DFT results

Crystal & Symmetry & System & Method & Result \\
\hline
Mg$_3$Pd & No. 194 & - & r²SCAN & magnetic moment 0.00 μ_B/atom \\
AcBr$_2$F & No. 11 & temperature: 300 & Boltzmann equation in PET-MAD, on a structure that the potential relaxed and DFT didn't & coherence (tunnelling) conductivity normalised to total κ$_L$ at room temperature (BTE, MLIP force constants) 6 %; proportion of heat-carrying phonon scattering due to 4-phonon interactions at room temperature (Peierls-Boltzmann equation, machine-learning force field) 8 %; Λ at κ$_{cum}$/κ$_L$ = 0.5 (MLP-based phonon BTE, 300 K) 17.9 nm \\
LuCBr & C2/m & - & r2SCAN+rVV10 & mass density 7.38 g cm⁻³; energy relative to competing phases 62 meV atom⁻¹; cohesive energy per atom 5.83 eV/atom; total density of states (TDOS) at E$_F$ 0.21 per eV per atom \\
MgIn2Te4 & I-4 & - & r²SCAN & static dielectric constant κ 10.2 \\